Computed values

1. CrSnS2O8 in C2/m: r2SCAN+U field gradient Vzz (S) -2.46 ×10²¹ V/m², field gradient's asymmetry (S) 0.54, quadrupole coupling size (S) 4.13 MHz, highest NQR line (S) 2.16 MHz
2. Pd9SnSb2 in P4/mmm: r2SCAN formation energy -0.40 eV per atom